Relaxed structures from a DFT study of an ordered monolayer of the carboxylic acid C9H18O2 (R-COOH → RCOO* + H*, R = octyl, H* on a surface anion) on bare MgO(100)

They can include metastable forms, forms that only their symmetry keeps from distorting, and reference structures, such as a clean host or a free molecule. Many lattices were held, and may come from another functional. Learned potentials proposed many of the starting structures, and made any amorphous part.

A slab (18 C, 36 H, 15 Mg and 19 O atoms), relaxed in rev-vdW-DF2 with the first 10 atoms held:
88
Lattice="-8.8991 5.9328 0 -2.9664 -2.9664 0 0 0 36" pbc="T T F"
O -4.468 -1.491 1
O -1.502 -1.491 1
Mg -5.951 -0.007 1.04
Mg -2.985 -0.007 1.04
Mg -0.018 -0.007 1.04
O -7.435 1.476 1
O -4.468 1.476 1
Mg -8.917 2.96 1.04
Mg -5.951 2.96 1.04
O -7.435 4.442 1
Mg -1.504 -1.493 3.145
O -3.015 0.014 3.14
O -0.021 -0.009 3.104
Mg -7.443 1.495 3.112
Mg -4.45 1.468 3.11
O -8.897 2.93 3.141
Mg -4.458 -1.509 3.154
O -5.968 0.022 3.207
O -5.924 2.943 3.209
Mg -7.453 4.454 3.155
O -4.45 -1.546 5.195
O -1.508 -1.495 5.233
Mg -0.024 -0.011 5.205
O -7.49 4.465 5.199
Mg -5.819 -0.1 5.316
Mg -6.045 3.093 5.318
O -7.345 1.48 5.366
O -4.465 1.564 5.368
Mg -2.895 -0.114 5.476
Mg -9.025 3.054 5.478
H -7.423 1.419 6.352
H -4.526 1.493 6.355
O -5.656 0.047 7.336
O -5.89 3.27 7.339
O -3.409 -0.102 7.48
O -8.985 2.551 7.483
C -4.575 -0.193 7.988
C -9.097 1.384 7.989
H -1.473 0.269 9.24
C -4.707 -0.556 9.448
H -7.684 4.222 9.404
C -6.576 4.225 9.43
H -6.42 2.077 9.571
H -2.951 -1.819 9.661
H -5.781 -0.59 9.691
C -4.037 -1.874 9.859
H -4.262 0.272 10.03
H -9.242 2.174 9.968
H -4.957 2.938 10.045
C -6.061 2.964 10.124
C -1.339 0.82 11.341
H -10.003 4.597 11.3
H -2.435 0.805 11.507
C -6.466 2.87 11.595
H -6.23 0.726 11.74
H -7.57 2.86 11.677
H -8.543 5.474 11.785
H -3.929 -1.292 11.939
C -0.745 -0.474 11.897
H -6.129 3.779 12.134
H -4.786 1.644 12.186
C -5.891 1.63 12.281
C -1.114 -0.675 13.369
H -9.76 3.105 13.426
H -2.218 -0.693 13.463
C -6.265 1.495 13.756
H -5.979 -0.648 13.852
H -0.778 0.207 13.947
H -7.367 1.46 13.854
H -8.332 4.016 13.938
C -9.437 3.994 14.006
H -4.556 0.289 14.317
H -5.938 2.399 14.306
C -5.66 0.253 14.412
H -10.959 3.8 15.527
C -9.855 3.82 15.469
H -9.583 1.656 15.557
C -6.034 0.087 15.886
H -7.136 0.05 15.977
H -2.773 0.893 15.972
H -9.537 4.71 16.044
C -9.283 2.559 16.116
H -8.181 2.586 16.133
H -5.711 0.983 16.449
C -5.424 -1.166 16.514
H -4.322 -1.129 16.482
H -9.632 2.441 17.154
H -2.759 1.683 17.567

A slab (18 C, 36 H, 15 Mg and 19 O atoms), relaxed in rev-vdW-DF2 with the first 10 atoms held:
88
Lattice="-5.9328 2.9664 0 -2.9664 -5.9328 0 0 0 36" pbc="T T F"
O -4.468 -4.457 1
Mg -5.951 -2.973 1.04
Mg -2.985 -2.973 1.04
O -7.435 -1.491 1
O -4.468 -1.491 1
O -1.502 -1.491 1
Mg -5.951 -0.007 1.04
Mg -2.985 -0.007 1.04
Mg -0.018 -0.007 1.04
O -4.468 1.476 1
O -2.999 -2.952 3.118
Mg -4.47 -1.478 3.11
Mg -4.476 1.477 3.086
O -5.936 2.934 3.146
Mg -4.473 -4.46 3.154
O -5.96 -2.977 3.176
Mg -7.434 -1.51 3.155
Mg -1.486 -1.484 3.157
O -5.909 -0.013 3.187
O -3.021 0.01 3.188
O -4.474 -4.376 5.184
Mg -2.929 -3.033 5.192
O -7.455 -1.531 5.191
O -1.503 -1.527 5.177
Mg -5.957 -2.972 5.385
O -4.382 -1.464 5.373
Mg -6.099 -0.01 5.43
Mg -2.814 -0.005 5.412
Mg -3.057 -5.859 5.451
O -4.479 1.441 5.603
H -4.498 -1.455 6.357
H -4.472 1.447 6.593
O -5.871 -2.639 7.409
O -2.683 -0.186 7.434
O -0.423 -0.003 7.448
O -6.021 -0.391 7.454
C -6.165 -1.542 7.998
C -1.547 -0.212 8.02
H -7.778 -1.269 9.315
C -6.722 -1.594 9.402
H -7.173 -3.7 9.458
H -2.866 -2.183 9.464
C -1.5 -0.506 9.506
H -0.556 -1.046 9.691
H -6.214 -0.812 9.996
H -3.6 -0.68 10.034
H -1.404 0.47 10.024
H -5.602 -3.287 10.148
C -6.655 -2.955 10.087
C -2.678 -1.286 10.084
H -8.305 -2.521 11.418
C -7.274 -2.92 11.484
H -1.425 -2.266 11.544
C -2.381 -1.708 11.525
H -4.896 0.931 11.534
H -3.656 -3.456 11.554
H -6.715 -2.205 12.122
H -2.212 -0.803 12.142
C -3.459 -2.565 12.184
H -4.41 -2.002 12.227
C -4.346 1.65 12.174
H -3.316 1.253 12.261
H -2.115 -3.585 13.534
H -6.02 2.104 13.465
C -3.063 -3.016 13.59
H -5.613 -0.374 13.634
C -4.994 1.698 13.557
H -4.345 -4.758 13.675
H -7.405 -3.516 14.193
H -2.847 -2.123 14.208
C -4.12 -3.866 14.292
H -4.023 -0.066 14.345
C -5.048 0.344 14.261
H -5.065 -3.294 14.357
H -2.79 -4.938 15.614
C -5.686 0.408 15.649
H -6.72 0.785 15.554
C -3.701 -4.318 15.692
H -6.241 -1.697 15.779
H -2.124 -0.059 15.843
H -3.417 -3.432 16.29
H -5.145 1.152 16.263
C -5.693 -0.941 16.366
C -1.828 0.834 16.419
H -4.667 -1.316 16.515
H -5.697 -4.48 16.558
H -6.175 -0.876 17.355
H -1.496 0.494 17.413

A slab (18 C, 36 H, 15 Mg and 19 O atoms), relaxed in rev-vdW-DF2 with the first 10 atoms held:
88
Lattice="-8.8991 5.9328 0 -2.9664 -2.9664 0 0 0 36" pbc="T T F"
O -4.468 -1.491 1
O -1.502 -1.491 1
Mg -5.951 -0.007 1.04
Mg -2.985 -0.007 1.04
Mg -0.018 -0.007 1.04
O -7.435 1.476 1
O -4.468 1.476 1
Mg -8.917 2.96 1.04
Mg -5.951 2.96 1.04
O -7.435 4.442 1
Mg -4.477 -1.469 3.15
Mg -1.514 -1.478 3.111
O -5.951 -0.006 3.103
O -2.952 -0.025 3.14
Mg -4.47 1.479 3.146
O -5.984 2.978 3.14
Mg -7.42 4.427 3.112
Mg -7.427 1.457 3.158
O -8.94 2.982 3.212
O -8.894 5.9 3.207
O -4.479 -1.426 5.184
Mg -5.95 -0.006 5.204
O -7.42 1.413 5.198
O -4.467 1.478 5.235
Mg -3.099 -2.866 5.31
Mg -8.801 2.848 5.331
O -10.368 4.377 5.371
O -7.451 4.5 5.384
Mg -3.066 0.109 5.459
Mg -5.867 2.845 5.491
H -1.499 -1.485 6.36
H -7.504 4.451 6.373
O -0.235 0.06 7.332
O -2.489 0.077 7.449
O -8.654 2.937 7.357
O -6.402 2.827 7.494
C -1.334 0.249 7.966
C -7.566 2.724 8.006
H -7.488 0.229 9.295
C -1.235 0.634 9.424
H -3.669 -1.366 9.484
C -7.681 2.38 9.474
H -5.958 1.065 9.653
H -8.75 2.378 9.741
H -2.251 0.771 9.827
H -8.34 5.434 9.825
C -7.039 1.048 9.887
H -7.2 3.2 10.04
H -9.831 4.502 9.977
C -0.477 -0.448 10.204
C -7.265 0.809 11.382
H -4.135 1.613 11.358
H -8.356 0.835 11.585
C -0.49 -0.241 11.717
H -5.602 -0.519 11.8
C -3.735 2.469 11.938
H -2.981 -2.24 11.977
H -6.839 1.657 11.955
H -1.539 -0.17 12.062
H -9.093 3.587 12.077
H -7.615 4.546 12.215
C -8.696 4.548 12.46
C -4.074 2.29 13.419
H -3.844 0.134 13.488
H -5.176 2.294 13.537
H -6.677 0.206 13.981
H -2.404 1.034 13.984
C -8.878 4.576 13.976
C -3.508 1.023 14.06
H -8.635 2.439 14.187
H -9.961 4.609 14.205
H -8.448 5.508 14.393
H -7.16 3.363 14.5
C -8.256 3.363 14.668
C -3.917 0.866 15.526
H -3.65 -1.297 15.649
H -5.021 0.843 15.589
H -3.597 1.764 16.088
C -3.342 -0.385 16.189
H -2.239 -0.36 16.198
C -8.541 3.296 16.169
H -9.636 3.295 16.326
H -8.279 1.139 16.352
H -6.824 2.082 16.749
H -8.163 4.215 16.657
C -7.924 2.066 16.833
H -3.682 -0.483 17.232
H -8.176 2.008 17.903

A slab (9 C, 18 H, 9 Mg and 11 O atoms), relaxed in rev-vdW-DF2 with the first 6 atoms held:
47
Lattice="-5.9328 2.9664 0 -2.9664 -2.9664 0 0 0 36" pbc="T T F"
O -4.468 -1.491 1
O -1.502 -1.491 1
Mg -5.951 -0.007 1.04
Mg -2.985 -0.007 1.04
Mg -0.018 -0.007 1.04
O -4.468 1.476 1
O -2.994 0.014 3.149
Mg -4.456 1.463 3.088
O -5.928 2.936 3.145
Mg -4.472 -1.475 3.162
Mg -1.504 -1.486 3.156
O -5.958 -0.004 3.177
Mg -3.051 -2.904 5.226
O -4.451 -1.463 5.199
O -7.419 1.458 5.241
Mg -2.897 -0.074 5.421
Mg -5.964 -0.014 5.368
O -4.552 1.508 5.404
H -4.369 1.418 6.378
O -5.953 -0.274 7.414
O -2.924 0.441 7.422
C -5.659 -1.39 7.967
H -2.977 -1.732 8.794
H -0.932 -0.251 9.139
C -5.043 -1.38 9.346
C -3.735 -2.174 9.466
H -4.884 -0.333 9.648
H -2.822 1.151 10.037
H -7.052 0.611 10.51
H -4.922 2.047 10.812
C -3.235 -2.143 10.911
C -7.825 0.136 11.144
H -3.155 -1.087 11.243
H -1.032 0.362 11.568
H -5.263 0.037 12.311
C -7.403 0.191 12.614
H -3.099 1.453 12.594
C -6.051 -0.453 12.916
H -7.378 1.25 12.941
H -8.183 -0.295 13.232
H -3.513 -0.538 14.116
H -4.317 -2.089 14.438
C -5.671 -0.378 14.395
C -4.317 -1.017 14.699
H -5.663 0.683 14.712
H -6.46 -0.868 14.997
H -4.055 -0.933 15.765

A slab (9 C, 18 H, 9 Mg and 11 O atoms), relaxed in rev-vdW-DF2 with the first 6 atoms held:
47
Lattice="-5.9328 2.9664 0 -2.9664 -2.9664 0 0 0 36" pbc="T T F"
O -4.468 -1.491 1
O -1.502 -1.491 1
Mg -5.951 -0.007 1.04
Mg -2.985 -0.007 1.04
Mg -0.018 -0.007 1.04
O -4.468 1.476 1
O -2.993 0.013 3.15
Mg -4.458 1.464 3.094
O -5.929 2.938 3.145
Mg -4.474 -1.474 3.159
Mg -1.503 -1.487 3.153
O -5.958 -0.004 3.175
Mg -3.051 -2.905 5.227
O -4.453 -1.461 5.197
O -7.42 1.461 5.239
Mg -2.898 -0.075 5.396
Mg -5.969 -0.007 5.371
O -4.552 1.515 5.392
H -4.343 1.368 6.357
O -5.925 -0.246 7.424
O -2.985 0.473 7.384
C -5.622 -1.38 7.929
H -3.153 -2.609 8.688
C -4.88 -1.423 9.247
H -1.591 -0.595 9.188
H -4.315 -0.485 9.35
C -1.016 0.319 9.423
H -5.649 -1.417 10.045
H -4.756 1.843 10.364
C -3.411 -2.742 10.836
H -6.239 1.035 10.867
H -2.767 -1.865 11.043
C -5.592 1.906 11.087
H -1.275 0.285 11.568
H -3.447 0.412 12.113
C -5.059 1.802 12.515
H -4.962 -0.361 12.579
H -7.363 -0.302 12.726
C -4.308 0.503 12.804
H -5.904 1.895 13.225
H -2.18 -0.988 13.848
C -3.811 0.404 14.246
H -3.684 -1.773 14.368
C -3.044 -0.888 14.526
H -3.168 1.277 14.468
H -4.675 0.483 14.933
H -2.666 -0.926 15.56

A slab (9 C, 18 H, 9 Mg and 11 O atoms), relaxed in rev-vdW-DF2 with the first 6 atoms held:
47
Lattice="-5.9328 2.9664 0 -2.9664 -2.9664 0 0 0 36" pbc="T T F"
O -4.468 -1.491 1
O -1.502 -1.491 1
Mg -5.951 -0.007 1.04
Mg -2.985 -0.007 1.04
Mg -0.018 -0.007 1.04
O -4.468 1.476 1
O -2.999 0.015 3.141
Mg -4.48 1.486 3.097
Mg -4.461 -1.49 3.153
O -5.947 -0.01 3.176
Mg -7.424 1.465 3.16
O -5.938 2.944 3.152
O -4.481 -1.451 5.239
Mg -2.905 -0.062 5.215
O -7.432 1.464 5.211
Mg -3.056 -2.887 5.432
Mg -5.957 -0.001 5.365
O -4.377 1.466 5.386
H -4.618 1.316 6.353
O -5.717 0.469 7.412
O -6.066 2.69 7.461
C -6.174 1.534 7.98
H -2.042 -1.46 9.029
C -6.904 1.409 9.298
H -6.839 -0.74 9.367
H -0.724 -0.671 9.907
H -4.522 0 9.934
C -6.681 0.105 10.058
C -5.306 -0.028 10.713
H -7.457 0.022 10.84
H -2.347 0.785 10.866
H -5.126 0.844 11.368
H -3.008 -1.383 11.528
C -5.168 -1.312 11.532
H -5.989 -1.36 12.273
C -3.833 -1.441 12.263
H -0.837 -0.634 12.406
H -3.697 -0.572 12.932
H -7.472 0.249 13.128
C -0.731 0.239 13.078
C -8.309 0.135 13.84
H -1.572 0.171 13.793
H -5.233 0.921 13.948
H -2.294 -1.977 14.535
C -5.168 1.796 14.616
H -4.189 1.76 15.12
H -5.947 1.68 15.387

A slab (18 C, 36 H, 21 Mg and 25 O atoms), relaxed in rev-vdW-DF2 with the first 14 atoms held:
100
Lattice="-8.8991 2.9664 0 -2.9664 -5.9328 0 0 0 36" pbc="T T F"
O -4.468 -4.457 1
Mg -8.917 -2.973 1.04
Mg -5.951 -2.973 1.04
Mg -2.985 -2.973 1.04
O -10.401 -1.491 1
O -7.435 -1.491 1
O -4.468 -1.491 1
O -1.502 -1.491 1
Mg -8.917 -0.007 1.04
Mg -5.951 -0.007 1.04
Mg -2.985 -0.007 1.04
Mg -0.018 -0.007 1.04
O -7.435 1.476 1
O -4.468 1.476 1
O -5.953 -2.979 3.121
Mg -10.405 -1.494 3.106
Mg -7.43 -1.506 3.13
Mg -4.458 -1.487 3.146
Mg -1.52 -1.482 3.124
O -5.957 -0.005 3.112
Mg -7.414 1.502 3.145
Mg -4.462 1.47 3.141
Mg -4.478 -4.47 3.173
O -2.957 -2.987 3.194
O -8.931 -2.943 3.156
O -8.944 -0.003 3.156
O -2.971 -0.027 3.152
O -0.015 -0.004 3.197
Mg -5.971 -2.966 5.221
O -4.516 -1.484 5.207
Mg -8.769 0.005 5.19
Mg -5.928 -0.014 5.208
O -7.401 1.467 5.206
O -4.466 1.484 5.228
O -4.494 -4.466 5.258
O -7.431 -1.489 5.258
O -1.425 -1.501 5.347
Mg -2.996 -5.92 5.388
Mg -8.829 -3.055 5.407
Mg -3.164 -2.972 5.388
O -10.395 -1.366 5.412
Mg -3.062 0.079 5.447
H -1.669 -1.68 6.308
H -10.251 -1.604 6.376
O -9.371 -2.837 7.429
O -2.749 -2.491 7.38
O -8.63 2.785 7.414
O -3.168 -0.282 7.472
C -10.435 -3.435 7.842
C -3.238 -1.446 7.966
H -9.054 0.232 8.258
H -6.554 0.682 8.459
H -5.573 -2.893 8.682
C -7.317 1.38 8.858
H -4.132 -3.794 9.164
C -8.625 0.666 9.181
C -3.908 -1.64 9.306
C -4.748 -2.915 9.422
H -4.506 -0.742 9.527
H -9.364 1.419 9.513
H -10.385 -1.39 9.729
H -7.882 -1.264 9.84
H -6.858 1.809 9.768
H -3.1 -1.669 10.063
C -8.509 -0.438 10.231
H -7.022 -4.296 10.314
C -9.883 -0.98 10.627
C -5.327 -3.057 10.829
H -2.612 0.729 10.782
C -6.177 -4.307 11.032
H -1.617 -3.101 10.959
H -5.932 -2.162 11.072
H -7.992 -0.048 11.13
H -11.749 -2.924 11.174
H -9.215 -2.88 11.426
H -4.494 -3.063 11.56
C -9.857 -2.032 11.733
H -5.487 0.316 11.995
C -11.253 -2.546 12.09
H -2.975 -4.664 12.439
H -4.066 -0.632 12.449
C -6.71 -4.423 12.46
H -9.379 -1.606 12.638
H -1.295 -1.57 12.575
H -7.278 -3.508 12.713
C -4.629 0.289 12.697
H -7.659 1.45 12.809
H -5.855 -4.45 13.164
C -8.29 2.289 13.154
C -0.794 -1.189 13.481
H -6.959 -0.943 13.677
H -1.425 -0.384 13.892
H -10.775 -3.262 14.074
H -5.569 -1.95 14.129
C -5.151 0.192 14.131
H -9.667 0.959 14.219
C -6.084 -1 14.346
H -5.677 1.129 14.387
H -4.293 0.124 14.824
H -6.456 -1.047 15.381

A slab (18 C, 36 H, 21 Mg and 25 O atoms), relaxed in rev-vdW-DF2 with the first 14 atoms held:
100
Lattice="-8.8991 2.9664 0 -2.9664 -5.9328 0 0 0 36" pbc="T T F"
O -4.468 -4.457 1
Mg -8.917 -2.973 1.04
Mg -5.951 -2.973 1.04
Mg -2.985 -2.973 1.04
O -10.401 -1.491 1
O -7.435 -1.491 1
O -4.468 -1.491 1
O -1.502 -1.491 1
Mg -8.917 -0.007 1.04
Mg -5.951 -0.007 1.04
Mg -2.985 -0.007 1.04
Mg -0.018 -0.007 1.04
O -7.435 1.476 1
O -4.468 1.476 1
O -2.963 -5.921 3.147
Mg -7.429 -4.443 3.094
Mg -10.395 -1.479 3.097
Mg -4.468 -1.501 3.144
Mg -1.501 -1.518 3.137
O -5.935 0.011 3.142
O -2.998 0.005 3.128
Mg -4.465 -4.441 3.161
O -8.922 -2.974 3.185
O -5.963 -2.981 3.167
O -2.978 -2.99 3.161
Mg -7.448 -1.498 3.17
O -8.929 -0.025 3.155
Mg -7.434 1.475 3.155
O -7.444 -1.494 5.233
O -1.504 -1.491 5.183
Mg -6.013 -0.06 5.222
Mg -2.929 -0.067 5.192
Mg -0.08 -0.065 5.227
O -7.413 1.488 5.237
O -4.483 -4.477 5.257
O -4.471 -1.44 5.251
Mg -8.922 -2.997 5.399
Mg -5.866 -2.898 5.387
Mg -3.059 -2.917 5.422
O -10.444 -1.559 5.433
Mg -8.844 0.064 5.404
O -4.482 1.368 5.356
H -7.219 -4.296 6.311
H -10.396 -1.349 6.406
O -6.454 -3.297 7.382
O -2.658 -2.891 7.445
O -9.31 0.127 7.413
O -8.67 -2.953 7.467
C -1.539 -2.403 7.826
C -7.499 -2.757 7.92
H -8.753 2.856 8.101
H -5.622 -0.729 8.378
H -2.331 -0.531 8.454
C -1.566 -1.25 8.807
H -8.068 -1.07 9.048
C -9.127 2.407 9.043
C -7.311 -1.866 9.126
C -5.913 -1.271 9.302
H -8.369 1.654 9.322
H -5.163 -2.074 9.421
H -10.367 -1.397 9.608
H -3.957 -4.599 9.765
H -1.973 -1.642 9.758
H -4.129 0.828 9.891
H -7.584 -2.465 10.016
C -3.288 -5.409 10.116
H -6.606 0.511 10.306
C -10.832 -1.855 10.499
C -5.881 -0.307 10.489
H -10.15 -2.676 10.799
C -4.513 0.305 10.789
H -3.784 -0.502 11.004
H -0.801 0.095 11.019
H -9.122 0.255 11.123
H -2.734 -2.999 11.347
H -5.758 -3.517 11.433
H -6.246 -0.833 11.393
C -2.024 -3.802 11.634
H -8.256 -3.852 11.751
C -9.579 -0.218 12.014
C -4.558 1.277 11.971
C -6.177 -4.027 12.323
H -8.88 -1.023 12.317
H -2.47 -4.286 12.525
H -5.453 -4.826 12.578
H -7.867 1.924 12.619
H -1.478 -1.352 12.838
H -4.957 0.749 12.86
H -4.485 -1.875 12.976
C -9.673 0.815 13.138
H -6.989 -2.238 13.223
C -6.264 -3.034 13.483
C -8.318 1.428 13.494
C -4.918 -2.404 13.841
H -7.61 0.652 13.831
H -10.117 0.341 14.033
H -4.191 -3.173 14.152
H -8.404 2.176 14.297
H -6.684 -3.547 14.369
H -5.013 -1.679 14.665

A slab (18 C, 36 H, 21 Mg and 25 O atoms), relaxed in rev-vdW-DF2 with the first 14 atoms held:
100
Lattice="-8.8991 2.9664 0 -2.9664 -5.9328 0 0 0 36" pbc="T T F"
O -4.468 -4.457 1
Mg -8.917 -2.973 1.04
Mg -5.951 -2.973 1.04
Mg -2.985 -2.973 1.04
O -10.401 -1.491 1
O -7.435 -1.491 1
O -4.468 -1.491 1
O -1.502 -1.491 1
Mg -8.917 -0.007 1.04
Mg -5.951 -0.007 1.04
Mg -2.985 -0.007 1.04
Mg -0.018 -0.007 1.04
O -7.435 1.476 1
O -4.468 1.476 1
Mg -4.464 -4.464 3.076
O -8.915 -2.966 3.109
Mg -7.453 -1.507 3.136
Mg -1.501 -1.481 3.12
O -8.936 0.018 3.133
O -5.948 -0.025 3.111
Mg -7.411 1.491 3.141
O -5.93 -3.012 3.156
O -2.995 -2.975 3.197
Mg -10.386 -1.498 3.171
Mg -4.467 -1.491 3.155
O -2.948 -0.004 3.211
O -0.053 0.011 3.198
Mg -4.49 1.486 3.166
Mg -6.027 -2.914 5.24
O -4.527 -1.514 5.201
O -10.383 -1.432 5.223
Mg -8.846 -0.075 5.215
Mg -5.968 0.003 5.215
O -7.417 1.41 5.174
O -7.44 -4.437 5.258
O -7.432 -1.493 5.279
Mg -11.682 -2.981 5.37
Mg -2.976 -2.967 5.391
O -1.43 -1.482 5.384
Mg -3.161 -0.006 5.421
Mg -8.913 -2.987 5.545
O -4.504 -4.478 5.589
H -1.499 -1.348 6.367
H -4.417 -4.496 6.574
O -3.148 -2.663 7.41
O -3.008 -0.415 7.431
O -8.674 2.66 7.384
O -9.382 -3.251 7.542
C -3.39 -1.528 7.941
C -7.567 2.279 7.906
H -9.34 0.116 8.245
H -5.873 -2.706 8.69
H -6.862 0.465 8.766
C -7.632 1.224 9.004
C -4.165 -1.491 9.242
C -9.001 0.576 9.193
H -4.489 -3.625 9.299
H -4.722 -0.539 9.284
H -0.842 -1.601 9.42
C -5.072 -2.701 9.458
H -10.844 -1.48 9.65
H -7.289 1.694 9.945
H -8.372 -1.336 9.992
H -3.416 -1.427 10.057
H -7.437 -3.917 10.314
C -9.025 -0.492 10.287
C -10.434 -1.017 10.568
H -6.035 -4.864 10.829
H -2.2 -3.128 10.793
C -5.71 -2.729 10.845
H -6.289 -1.803 11.017
C -6.611 -3.945 11.053
H -0.469 0.022 11.064
H -8.597 -0.074 11.22
H -9.827 -2.862 11.525
H -4.908 -2.73 11.61
C -10.501 -2.007 11.73
C -3.016 -5.49 12
H -5.948 0.698 11.967
H -3.671 -4.638 12.267
H -1.968 -1.551 12.434
C -7.183 -4.035 12.467
H -4.538 -0.242 12.461
H -10.104 -1.527 12.647
H -7.754 -3.115 12.694
C -5.108 0.679 12.69
H -8.355 1.508 12.831
C -9.014 2.353 13.103
H -6.348 -4.059 13.195
C -1.532 -1.129 13.356
H -7.406 -0.64 13.631
H -2.197 -0.317 13.694
H -8.597 2.773 14.037
H -1.548 -1.919 14.124
C -5.666 0.59 14.111
H -5.987 -1.568 14.158
C -6.551 -0.637 14.329
H -6.237 1.51 14.333
H -4.824 0.573 14.828
H -6.956 -0.672 15.353
